Calculated properties

According to r2SCAN, polar orthorhombic (Pca21) ZrO2 with Mg on 3.12% of the cation sites and compensating vacancies on 1.56% of the O sites ((001) film at -2% biaxial strain, one quasi-random Zr31MgO63 cell, single domain, axis 1 the long one and 3 along the polarization as counted from fluorite) (remark: not checked against measurements; functionals disagree widely) has a substrate-clamped piezoelectric constant d33,f in the out-of-plane direction of -1.30 pm/V. According to PBEsol, HfO₂ (polar orthorhombic, No. 29) doped with Y and Ta on 6.25% and 6.25% of the cation sites respectively (biaxially strained (-2%) (001) film, one Hf₂₈Y₂Ta₂O₆₄ special quasi-random supercell, monodomain state, direction 1 the long axis and direction 3 the polar axis, with P measured from fluorite) (remark: not checked against measurements) has a substrate-clamped piezoelectric constant d33,f in the out-of-plane direction of -1.88 pm/V.